First-principles data

| formula | space group | case | theory | remark | result |
|---|---|---|---|---|---|
| RbO2Cl | Cmcm | -0.5% biaxial strain in the (001) plane | r2SCAN+D4 | - | lowest optical phonon frequency at Γ (imaginary shown as negative) 27.81 cm^-1; mean electronic dielectric constant ε_∞ 2.496; static refractive index n(0) averaged over directions 1.580 |
| wurtzite BP | - | ε_biax = +2.25% in the (11-20) plane | DFT-PBEsol | - | lowest optical phonon frequency at Γ (imaginary shown as negative) 213.6 cm^-1 |
| Ti6MoSn | Pm-3, cubic | - | PET-MAD-S 1.6 (machine-learned potential) | - | lowest optical phonon frequency at Γ (imaginary shown as negative) 109.7 cm^-1 |
| AuMn2Zn | I-4m2, tetragonal | - | DFT (r2SCAN) | not the ground state | lowest optical phonon frequency at Γ (imaginary shown as negative) 112.2 cm^-1 |
| Zr2S | P63/mmc, hexagonal | +1.5% uniaxial deformation along [0001], cell otherwise fixed | GFN1-xTB (tight binding) | - | lowest optical phonon frequency at Γ (imaginary shown as negative) 37.37 cm^-1 |
| CaLi2Zn2 | I4/mmm, tetragonal | lattice fixed to that of CaCu2Zn2 | hybrid DFT (HSE06) | - | lowest optical phonon frequency at Γ (imaginary shown as negative) 29.58 cm^-1 |
| Ag4Au4Ge | I4/mmm, tetragonal | - | MACE-MPA-0 (machine-learned potential) | - | lowest optical phonon frequency at Γ (imaginary shown as negative) 50.81 cm^-1 |
| Cu2ScAlS3Se | P1, triclinic | - | DFT-PBEsol | - | lowest optical phonon frequency at Γ (imaginary shown as negative) 63.05 cm^-1; mean electronic dielectric constant ε_∞ 8.455; static refractive index n(0) averaged over directions 2.908 |